Formula, Symmetry, Theory, Remark, Formation energy from the elements [eV per atom]
CrC6O6 (hexacarbonylchromium), "Pnma, No. 62", RPBE, it relaxed far from the starting structure, -0.8
Fe2B2O5 (iron pyroborate), "P-1, No. 2", vdW-DF3-opt2, -, -1.8
Pb3Bi(PO4)3, Cc, hybrid DFT (HSE06), -, -2.0
perovskite YTiO3, -, HSEsol, -, -3.5